DFT results

We ran hybrid DFT (HSE06) on Al1 H1 O5 Te1 [C2/c, monoclinic] and found that its mean distance between the tellurium site and the 4 closest atoms is 1.799 Å.